DD-PBE0 on HSE06 geometries run on beta-Si₃N₄, Ir incorporated on the Si sublattice (Ir_Si), charge 0, spin 1/2, about Cs symmetry, nucleus: N with 2 Si at 1.73 Å and 1 Ir at 2.03 Å, 2.03 Å from the atom with the most spin finished: ¹⁴N isotropic hyperfine coupling constant = -0.22 MHz, dipolar hyperfine coupling T of ¹⁴N (A∥ = A_iso + 2T) = 2.73 MHz, e²Qq/h (¹⁴N) = -3.33 MHz, local spin population from Voronoi analysis = 0.049 electrons